Calculated properties

Pb2S3Sr (Immm) was studied in PBEsol, where its calculated band-gap energy equals 1.32 eV.
MgHg2Zn3Te6 (P3m1) (-3.6% uniaxial strain along [0001]) was studied in HSE06, where its calculated band-gap energy equals 1.25 eV.
Within HSE06, CdMgO3Zn (P3m1) (biaxial ε∥ = -0.5%, (0001) plane) is found to have a calculated band-gap energy of 1.85 eV.
Within AM05, AgInSe4Zn2 (I-42m) is found to have a calculated band-gap energy of 0.47 eV.
Within B1WC, Cl6HOs (C2/m) (at 2 gigapascals) is found to have a calculated band-gap energy of 1.55 eV.
Within r2SCAN+rVV10, InGaTe3 (Cmc21) (+4.5% uniaxial strain along [100], other dimensions held) is found to have a calculated band-gap energy of 0.56 eV.
Within r2SCAN+D3(BJ)-ATM, LiLa2AuO2Se2 (P-4m2) (+0.8% biaxial strain in the (001) plane) is found to have a calculated band-gap energy of 1.62 eV.
VPb2I6 (C2/m) (on the lattice of VSn2I6) was studied in LC-ωPBE, where its calculated band-gap energy equals 6.70 eV.
Al3CuPtRu (Pmm2) was studied in HSE06, where its calculated band-gap energy equals 0.00 eV.
Al3Hf2Ru (R-3m) was studied in HISS, where its calculated band-gap energy equals 0.00 eV.
CdMg2Te4Zn (P-4m2) was studied in r2SCAN+D3(BJ), where its calculated band-gap energy equals 2.02 eV.
Mg2Se3TeZn2 (Pm) was studied in PBEsol, where its calculated band-gap energy equals 1.36 eV.
Within DD-RSH-CAM, CaGeS4Zn (I-4) is found to have a calculated band-gap energy of 3.71 eV.
MAX-phase CGaNb2 (biaxial ε∥ = -0.75%, (0001) plane) was studied in HISS, where its calculated band-gap energy equals 0.00 eV.
LaNiSiZn (R3m) (fixed LaNiZnAl cell) was studied in PBEsol, where its calculated band-gap energy equals 0.00 eV.
Within r2SCAN+D3(BJ)-ATM, In3Ga2As4Sb (R3m) (+2% biaxial strain in the (0001) plane, other dimensions held) is found to have a calculated band-gap energy of 0.00 eV.
Within PBEsol+DMFT, CaCrMnP2 (I-4m2) is found to have a calculated band-gap energy of 0.00 eV.
RhNbO4 (I41md) was studied in HSE06, where its calculated band-gap energy equals 2.52 eV.
Within PBEsol+DMFT, spinel GeNi2O4 (biaxial ε∥ = +2%, (001) plane) is found to have a calculated band-gap energy of 4.00 eV.
Within PBEsol, Pb4SSe2Te (P2/m) (biaxial ε∥ = -0.8%, (001) plane) is found to have a calculated band-gap energy of 0.00 eV.
ordered Hf0.5Ti0.5Sn (P4/mmm) (fixed HfTiAl2 cell) was studied in PBEsol+SOC, where its calculated band-gap energy equals 0.00 eV.
ordered Sc0.5Ga0.5N (P4/nmm) was studied in LDA, where its calculated band-gap energy equals 0.25 eV.
Within HSE06, Br4Cs3Fr (Cmmm) is found to have a calculated band-gap energy of 5.28 eV.
Within HSE06, As2BeGe2MgP2 (C2) is found to have a calculated band-gap energy of 1.41 eV.
Within LDA, Ca4Cl5P (C2/m) (fixed Ca4PBr5 cell) is found to have a calculated band-gap energy of 1.93 eV.
Au2Mg2P4Sr3 (P-3m1) was studied in PBEsol, where its calculated band-gap energy equals 0.00 eV.
F6Li2Sn (P-31m) was studied in DD-r2SCANH, where its calculated band-gap energy equals 11.62 eV.
CsI4Li2Rb (Imm2) (under biaxial strain of +2% in the (100) plane, other dimensions fixed) was studied in r²SCAN, where its calculated band-gap energy equals 4.32 eV.
Within HSEsol+SOC, AlMo5 (P2/m) is found to have a calculated band-gap energy of 0.00 eV.
Lu2Ni3Ru (R-3m) (biaxial ε∥ = -3.6%, (10-10) plane) was studied in TM, where its calculated band-gap energy equals 0.00 eV.
Cs2SiS3 (C2/m) (-0.75% uniaxial strain along [010]) was studied in SCAN0, where its calculated band-gap energy equals 4.99 eV.
Within HSEsol, Ba2LaO6Ta (R-3) (biaxial ε∥ = -3%, (0001) plane) is found to have a calculated band-gap energy of 4.97 eV.